First-principles data

We ran PBEsol ΔSCF on r²SCAN+rVV10 geometries on an F atom (bonded to Hf) of intact adsorbed HfF4 on adsorbate-free Ru (0001) facet (θ = 0.99 nm⁻²) (remark: its lab check passed, but had no case like this) and found that its F 1s core-level binding energy relative to EF (calibrated against one experimental peak) is 684.32 eV.

When a surface F atom (bonded to Al; 0.3 Å above the adsorbate-free surface's top heavy atom) beside intact adsorbed aniline on amorphous Al2O3 surface with F at an areal density of 7.2 atoms/nm² (θ = 0.90 nm⁻²) is calculated with PBEsol ΔSCF on r²SCAN+rVV10 geometries (remark: its lab check passed, but had no case like this; one small patch, and a learned potential made the glass; the surface is metastable, as it has a lower form; a bond of the surface opens), the F 1s binding energy (referenced to the vacuum level of the adsorbate-free surface, calibrated to one measured line) is 691.34 eV.